Simulation summary

HSE06 on r2SCAN geometries run on a-InGaZnO₄ at a low density of 4.75 g/cm³, O atom (bonded to 1 In and 2 Ga; 3.86 Å from the defect) at an O vacancy holding two H (charge +2; as one H on metal and a hydroxyl; the missing O was bonded to 2 In, 1 Ga and 1 Zn; nearest metals Ga at 1.9 Å, In at 2.2 Å, In at 2.6 Å, Zn at 2.6 Å and Zn at 3.5 Å) (remark: such values missed their lab check; a learned potential made the glass) finished: quadrupole coupling C_Q of ¹⁷O = 3.12 MHz